clean RuAl(110), reacted HCl (split into Cl (on Al and Ru) and H (on Ru)), adsorbed at an areal density of 1.00/nm²; r2SCAN on r2SCAN+rVV10 geometries (remark: other products may be lower); work function with the adsorbate 4.83 eV
clean CoSi2(111) with the surface stacking sequence Si/Co/Si, reacted EtCOOH (split into C3H5O (on Co and Si) and OH (on Si)), adsorbed at an areal density of 0.91/nm²; r2SCAN on r2SCAN+rVV10 geometries (remark: other products may be lower); work function with the adsorbate 4.68 eV